Computed values

1. AuSnSb₂(100) surface (space group No. 65), film 11.8 angstroms in thickness: HSE06 work function 4.11 eV
2. PtPd₅(010) surface (space group No. 12), film 4.1 angstroms in thickness: r²SCAN+SOC work function 4.61 eV
3. TiTa(100) surface (space group No. 129), film 4.9 angstroms in thickness: LDA work function 3.80 eV
4. Ir₃Zn₂(101̄1) surface (space group No. 166), film 9.4 angstroms in thickness: LDA work function 5.22 eV
5. La₃Pt₂NiZnSn₂(010) surface (space group No. 38), film 12.9 angstroms in thickness: HSE06 work function 2.58 eV
6. MoVS₃Se (space group No. 6), isolated sheet, 2-layer-thick film: BEEF-vdW (remark: doubtful) work function 5.89 eV
7. PdNi₃In₆(112̄0) surface (space group No. 156), film 6.6 angstroms in thickness: PBEsol work function 4.43 eV
8. Lu2Ni2In, (100) film, about 7 Å thick, with Y for the outermost Lu: HSE06 work function 3.00 eV
9. Ru₃RhAl₄(100) surface (space group No. 139), film 8.4 angstroms in thickness: LDA work function 4.88 eV
10. Sc2PdSi2, (100) film, about 13 Å thick (on the ordered crystal's own axes): HSE06 work function 3.68 eV
11. H₂CoO₂ (space group No. 164), isolated sheet, 2-layer-thick film: rMGGAC (remark: doubtful: the run may have ended in a false, metastable or unconverged electronic or spin state) work function 1.71 eV
12. CaLa₄N₄(001) surface (space group No. 87), film 7.9 angstroms in thickness: HSE06 work function 2.11 eV